Calculated properties

magnesium monoxide [Fm-3m], point defect S_O, charge +1, spin 1/2, about D2h symmetry, nucleus: Mg with 5 O at 1.95 to 2.14 Å and 1 S at 2.31 Å, 2.31 Å from the atom with the most spin, mean of 2 alike by PBEsol on HSE06 geometries → ²⁵Mg nuclear quadrupole coupling constant -7.73 MHz, net spin within the atom's Voronoi cell -0.002 electrons